We ran r2SCAN meta-GGA on NiHfAs [Pnma] and found that its heat of formation is -0.84 eV atom⁻¹.
When Ba₃PBr₃ [Pmmm] is calculated with r2SCAN meta-GGA, the average volume per atom is 41.0 Å^3/atom.
We ran GGA-PBE on HfCs₂S₃ [C2/m] and found that its magnetic moment is 0.00 μ_B/atom.
We ran r2SCAN+rVV10 on BeHF [P1̄] (orbitals: Be F H) and found that its E_exf is 11.3 meV Å⁻², its relative Be-s weight at the valence band edge of the isolated layer is 0.0 %, its Be p-orbital character of the VBM in the freestanding monolayer is 38 %, its relative F-s weight at the valence band edge of the isolated layer is 0.0 %, its F p-orbital character of the VBM in the freestanding monolayer is 1 % and its relative H-s weight at the valence band edge of the isolated layer is 60 %.
We ran a learned potential, which relaxed it where DFT didn't on Mg9Pt4Ge [P63/mmc] and found that its volume after relaxation with a machine-learning potential only is 17.90 Å^3/atom, its formation energy after relaxation with a machine-learned potential only is -0.591 eV atom⁻¹ and its energy above the hull after geometry optimization with a machine-learning force field alone is 26 meV atom⁻¹.
We ran an optimally tuned hybrid on LiNaSi₃O₇ [Cc] and found that its calculated bandgap energy is 9.25 eV.
When lutetium arsenate (LuAsO₄) [I4₁/amd] is calculated with r2SCAN meta-GGA, the compression modulus is 151 GPa.
We ran r2SCAN meta-GGA on Pt₂LaLi₂As₂ [R3̄m] and found that its magnetic moment is 0.00 μ_B/atom.
When BeK₄As₂ [R3̄m] is calculated with HSE06 hybrid DFT, the magnetic moment is 0.00 μ_B/atom.
When KLuSe2 [R-3m] is calculated with GGA-PBE, the magnetic moment is 0.00 μ_B/atom.
When SCl₃AsF₆ [P6₃] is calculated with r2SCAN+D4, the magnetic moment is 0.00 μ_B/atom.
When V₅K₄O₁₄ [C2] is calculated with r2SCAN+rVV10, the heat of formation is -2.56 eV atom⁻¹.